Calculated properties

Within PET-OMat-S (machine-learned potential), GaAl6Sb7 [I-4m2] is found to have a formation energy of -0.15 eV per atom.

Pt2AgSn [Fm-3m] was studied in PBEsol, where its formation energy equals -0.24 eV per atom.

KSbO2 [C2/c] was studied in PBEsol, where its formation energy equals -1.55 eV per atom.

YAu5 [P6/mmm] was studied in r2SCAN+SOC, where its formation energy equals -0.42 eV per atom.

Within HSE06, Na2Cu2ZrS4 [C2/m] is found to have a formation energy of -1.20 eV per atom.

Within HSE06, ScGa3Al2 [P-3m1] (remark: doubtful: it includes the strain energy of another functional's geometry) is found to have a formation energy of -0.27 eV per atom.

Ti4Ni3 [P6/mmm] was studied in r2SCAN, where its formation energy equals -0.33 eV per atom.

Within PET-OMat-S (machine-learned potential), Pt4Ag [R-3m] is found to have a formation energy of -0.01 eV per atom.

Within HSE06, MgAg2Al2 [C2/m] is found to have a formation energy of -0.09 eV per atom.

Ga3AlP2Sb2 [Cmm2] was studied in LDA, where its formation energy equals -0.23 eV per atom.

Within r2SCAN, Hg5S4Se [Imm2] is found to have a formation energy of -0.23 eV per atom.

Within LDA, Al3NPAs [Imm2] is found to have a formation energy of -0.66 eV per atom.